Calculated properties

[PBEsol+DMFT] Fe2CrCSn (P4/mmm): largest screened d-shell local moment in the paramagnetic phase = 1.222 Bohr magnetons, largest instantaneous d-shell magnetic moment = 2.279 Bohr magnetons, quasiparticle mass renormalisation = 3.135
[PBEsol+DMFT] IrRhZnGa (No. 216): largest screened d-shell local moment in the paramagnetic phase = 0.036 Bohr magnetons, largest instantaneous d-shell magnetic moment = 1.129 Bohr magnetons, quasiparticle mass renormalisation = 1.051